Task: estimate the GW (G0W0 from PBEsol) result for bismuth selenide chloride (BiSeCl) in No. 186.
Answer: calculated energy gap 1.86 eV

Task: estimate the DFT-HSE06 result for ordered Zr0.5Ti1.5N in No. 74.
Answer: frequency of the lowest Γ-point optical mode (negative values denote imaginary frequencies) 63.83 cm⁻¹

Q: What does DFT-PBEsol give for MoTa2VC2 in No. 6?
A: The frequency of the lowest Γ-point optical mode (negative values denote imaginary frequencies) is 135.1 cm⁻¹, the electron-phonon interaction constant lambda is 0.297 and the average distance an electron travels between collisions at 300 K is 8.228 nm.

Q: What does PET-OMAD-S (machine-learned potential) give for HgPbS2 in No. 115 (remark: without LO-TO splitting)?
A: The top zone-centre optical mode is 247 cm⁻¹.

Q: What does DFT-PBEsol give for RbKS in No. 131 (remark: without LO-TO splitting)?
A: The top zone-centre optical mode is 183 cm⁻¹.

Q: What does DFT-r2SCAN give for Ga2Al4P3Bi3 in No. 115?
A: The formation energy from the elements is -0.22 eV per atom.

Task: estimate the DFT-PBEsol result for Sr3AlPO3 in P63/mmc.
Answer: conduction-band effective mass 0.19 m_e

Q: What does DFT-PBEsol give for L12 CrPd3 in Pm-3m (+2.25% shear strain between [110] and [001]) (remark: not the ground state; without LO-TO splitting)?
A: The top zone-centre optical mode is 238 cm⁻¹.

Task: estimate the DFT-r2SCAN result for NbPt3 in P63/mmc (on the lattice of NbIr3).
Answer: average distance from each atom to its closest neighbor 2.731 angstrom and average Pt-site bond length (12 nearest neighbors) 2.759 angstrom

Q: What does DFT-HSE06 give for Hf4NbWAl6 in C2/m (remark: without LO-TO splitting)?
A: The top zone-centre optical mode is 326 cm⁻¹.

Q: What does r2SCAN+SOC give for NbRh in No. 11?
A: The density of states within about 0.2 eV of the Fermi energy is 0.692 states/eV per atom and the average electron speed at the Fermi level is 4.766 10⁵ m/s.

Q: What does DFT-PBEsol give for TaVNi6 in No. 65 (uniaxial strain ε = +3% along [100])?
A: The density of states within about 0.2 eV of the Fermi energy is 0.566 states/eV per atom, the strain energy per atom is 9.187 meV per atom and the uniaxial stress (tension positive) is 8.332 GPa.

Task: estimate the HSEsol result for ScPt2Zn3 in No. 65.
Answer: density of states within about 0.4 eV of the Fermi energy 0.418 states/eV per atom

Q: What does GW (G0W0 from PBEsol) give for InGa2AlP4 in No. 82?
A: The calculated energy gap is 2.21 eV.

Q: What does DD-PBE0 give for CdHgZn2Se4 in No. 156 (shear strain of +2.25% between the [11-20] and [1-100] directions)?
A: The calculated smallest direct gap is 0.908 eV.

Q: What does DFT-HSE06 give for Ba3GeSn2O9 in No. 164?
A: The volume per atom is 13.2 Å^3/atom.

Task: estimate the DFT-HSE06 result for Li2MgZnBi2 in No. 115 (with the lattice vectors of Li2MgZnSb2).
Answer: calculated energy gap 0.66 eV

Task: estimate the MACE-MPA-0 (machine-learned potential) result for YInCO in No. 166 (remark: without LO-TO splitting).
Answer: top zone-centre optical mode 541 cm⁻¹

Task: estimate the DFT-PBEsol result for LaZrBi in No. 129.
Answer: formation energy from the elements -0.64 eV per atom

Task: estimate the DFT-PBEsol result for CsF2 in No. 139.
Answer: frequency of the lowest Γ-point optical mode (negative values denote imaginary frequencies) 109.2 cm⁻¹

Task: estimate the DFT-r2SCAN result for Hf6CNO in No. 149 (uniaxial strain ε = -3% along [1-100]) (remark: without LO-TO splitting).
Answer: top zone-centre optical mode 621 cm⁻¹

Task: estimate the BLYP result for TaPd3 in R-3m.
Answer: density of states within about 0.4 eV of the Fermi energy 1.373 states/eV per atom

Q: What does DFT-PBEsol give for pyrite-type silicon(IV) oxide in No. 205?
A: The frequency of the lowest Γ-point optical mode (negative values denote imaginary frequencies) is 321.5 cm⁻¹.

Task: estimate the PET-OMAD-S (machine-learned potential) result for RbNa2BN2 in No. 139.
Answer: compression modulus 42 GPa